First-principles data

## NaU2Hf4P7 [P-6m2], interstitial He
DFT-r2SCAN results
He binding energy (one added atom): -0.54 eV
partial atomic volume of a single added He atom: 5.5 Å^3
Δμ_tot of the cell upon incorporation of a single He atom: 0.00 μ_B

## LuPaO4 [Pmmn], helium interstitial defect
DFT-r2SCAN results
He binding energy (one added atom): -0.97 eV
partial atomic volume of a single added He atom: 1.9 Å^3
Δμ_tot of the cell upon incorporation of a single He atom: 0.00 μ_B

## LaIr2Ge2 [P4/nmm], helium interstitial defect
DFT-r2SCAN results
remark: in a cell of 20 atoms
He binding energy (one added atom): -2.11 eV
partial atomic volume of a single added He atom: 4.8 Å^3

## rutile HfO2 [P42/mnm], helium interstitial defect
DFT-r2SCAN results
remark: in a cell of 12 atoms
He binding energy (one added atom): -1.45 eV
partial atomic volume of a single added He atom: 1.3 Å^3

## Zr5Ti4N10 [Cmc21], helium interstitial defect
DFT-r2SCAN results
remark: in a cell of 38 atoms
He binding energy (one added atom): -0.84 eV
partial atomic volume of a single added He atom: 1.6 Å^3

## ordered Hf0.5Zr1.5N [P-3m1], helium interstitial defect
DFT-r2SCAN results
He binding energy (one added atom): -2.21 eV
partial atomic volume of a single added He atom: 4.8 Å^3
Δμ_tot of the cell upon incorporation of a single He atom: -4.03 μ_B

## Na2Hf5N6 [R-3m], helium interstitial defect
DFT-r2SCAN results
He binding energy (one added atom): -0.90 eV
partial atomic volume of a single added He atom: 5.5 Å^3
Δμ_tot of the cell upon incorporation of a single He atom: 0.00 μ_B

## SrHf8C2N8 [P2/m], helium interstitial defect
DFT-r2SCAN results
remark: in a cell of 38 atoms
He binding energy (one added atom): -0.23 eV
partial atomic volume of a single added He atom: 1.3 Å^3

## Y5Ni10Cu2 [Imm2], helium interstitial defect
DFT-PBEsol results
He binding energy (one added atom): -0.92 eV
partial atomic volume of a single added He atom: 2.3 Å^3
Δμ_tot of the cell upon incorporation of a single He atom: 0.00 μ_B

## Hf9C2N8 [P-1], helium interstitial defect
DFT-r2SCAN results
He binding energy (one added atom): -0.68 eV
partial atomic volume of a single added He atom: 1.5 Å^3
Δμ_tot of the cell upon incorporation of a single He atom: 0.00 μ_B

## Al8CO4N4 [P63mc], helium interstitial defect
DFT-r2SCAN results
He binding energy (one added atom): -1.93 eV
partial atomic volume of a single added He atom: 3.9 Å^3
Δμ_tot of the cell upon incorporation of a single He atom: 0.00 μ_B

## Ca2Pd5O12 [P-1], interstitial He
DFT-r2SCAN results
remark: in a cell of 19 atoms
He binding energy (one added atom): -0.32 eV
partial atomic volume of a single added He atom: 3.3 Å^3

## CaSi2O5 [P-1], helium interstitial defect
DFT-r2SCAN results
He binding energy (one added atom): -1.37 eV
partial atomic volume of a single added He atom: 8.0 Å^3
Δμ_tot of the cell upon incorporation of a single He atom: 0.00 μ_B

## KSc6Hf2N9 [P-3m1], helium interstitial defect
DFT-r2SCAN results
remark: in a cell of 54 atoms
He binding energy (one added atom): -1.23 eV
partial atomic volume of a single added He atom: 3.7 Å^3

## LuNb3O6 [P-62m], interstitial He
DFT-r2SCAN results
remark: in a cell of 20 atoms
He binding energy (one added atom): -0.49 eV
partial atomic volume of a single added He atom: 2.1 Å^3

## Ca2U2O7 [Fd-3m], interstitial He
DFT-r2SCAN results
He binding energy (one added atom): -0.76 eV
partial atomic volume of a single added He atom: 3.7 Å^3
Δμ_tot of the cell upon incorporation of a single He atom: 0.00 μ_B